Computed values

1. MnAu4Sn (P4/mmm): DFT-r2SCAN magnitude of m_s(Mn) with SOC 4.26 Bohr magnetons
2. rubidium mercury fluoride (RbHg2F8) (No. 2): DFT-r2SCAN magnitude of m_s(Hg) with SOC 0.16 Bohr magnetons
3. gadolinium platinum germanide (GdPt2Ge2) (No. 129): DFT-r2SCAN magnitude of m_s(Gd) with SOC 7.07 Bohr magnetons
4. Pu-In compound PuIn (No. 123): DFT-r2SCAN magnitude of m_s(Pu) with SOC 5.18 Bohr magnetons